crystal  space group  case  functional  mean IS (vs. metallic Ru) [mm/s]
Mn1 Ru1 V1  P3m1  99Ru Mössbauer spectroscopy  DFT-r2SCAN  0.03
La2Ru7B8  P42/m  99Ru Mössbauer spectrum  DFT-r2SCAN  -0.23
Ru3Zn  P-6m2  99Ru Mössbauer spectrum  DFT-r2SCAN  -0.01
Fe1 Ru3 V2  P4/mmm  99Ru Mössbauer spectroscopy  DFT-r2SCAN  -0.01
Ba2 O6 Rh1 Ru1  C2/m  99Ru Mössbauer spectroscopy  DFT-r2SCAN  -0.09
Ru4 Zn1 Zr5  P4/mmm  99Ru Mössbauer spectroscopy  DFT-r2SCAN  -0.02
Al1 Ru3 Sc4  P4/mmm  99Ru Mössbauer spectroscopy  DFT-r2SCAN  -0.08
Hf5FeRu4  P4/mmm  99Ru Mössbauer spectrum  DFT-r2SCAN  -0.08
Ir3 Ru3 V2  Pm  99Ru Mössbauer spectroscopy  DFT-r2SCAN  0.00
NbCoRu  C2/m  99Ru Mössbauer spectrum  DFT-r2SCAN  0.07
Ru5 Si4 Zn1  P4/mmm  99Ru Mössbauer spectroscopy  DFT-r2SCAN  -0.45
Fe4 Ga3 Ge1 Ru8  R-3m  99Ru Mössbauer spectroscopy  DFT-r2SCAN  -0.42
Y5Ru4Rh  P4/mmm  99Ru Mössbauer spectrum  DFT-r2SCAN  -0.20
Zr6Co2Ru  Immm  99Ru Mössbauer spectrum  DFT-r2SCAN  0.05
Ga5 Ru6 V1  Immm  99Ru Mössbauer spectroscopy  DFT-r2SCAN  -0.49
Ru5 Si4 W1  P4/mmm  99Ru Mössbauer spectroscopy  DFT-r2SCAN  -0.34
Al1 Ge4 Ru5  P4/mmm  99Ru Mössbauer spectroscopy  DFT-r2SCAN  -0.60
Hf2Ru5B2Sb  P4/mbm  99Ru Mössbauer spectrum  DFT-r2SCAN  -0.32
Nb5Ru10AlB4  P4/m  99Ru Mössbauer spectrum  DFT-r2SCAN  -0.14
Ga4 Ru5 V1  P4/mmm  99Ru Mössbauer spectroscopy  DFT-r2SCAN  -0.45
In1 Ru1 Y1  P-62m  99Ru Mössbauer spectroscopy  DFT-r2SCAN  -0.19
ordered Ba₃Sr₀.₂₅Ca₀.₇₅Ru₂O₉  P-3m1  99Ru Mössbauer spectroscopy  DFT-r2SCAN  0.09
Cl2 O12 Ra6 Ru3  P-3m1  99Ru Mössbauer spectroscopy  DFT-r2SCAN  -0.04
Hf1 Ru1 Sn1  P-62m  99Ru Mössbauer spectroscopy  DFT-r2SCAN  -0.33
MgRuZn3  P2/m  99Ru Mössbauer spectrum  DFT-r2SCAN  -0.59
Cr1 Ru5 Zr6  Immm  99Ru Mössbauer spectroscopy  DFT-r2SCAN  -0.03
Ga1 Ru5 Y6  Immm  99Ru Mössbauer spectroscopy  DFT-r2SCAN  -0.17
Al4 Co1 Ru3  I4/mmm  99Ru Mössbauer spectroscopy  DFT-r2SCAN  -0.36
Ni2 Rh1 Ru2  C2/m  99Ru Mössbauer spectroscopy  DFT-r2SCAN  0.00
Rh1 Ru5  Cm  99Ru Mössbauer spectroscopy  DFT-r2SCAN  0.01
Ga4 Ru3 Y2  Fmmm  99Ru Mössbauer spectroscopy  DFT-r2SCAN  -0.19